the reaction Si3H8* → SiH3SiH2SiH2* + H* on Si-terminated NbSi2(10-12) precovered with 5.2 I per nm², 1.53 nm² cell; rev-vdW-DF2 (remark: this method missed its lab check on clean surfaces' barriers; the layer rearranges into a higher form than its reference, and a lower one may exist; the surface itself rearranges; no saddle, as the path falls straight to the products); energy of the highest point on the proposed reaction path with respect to the isolated adsorbed products 0.70 eV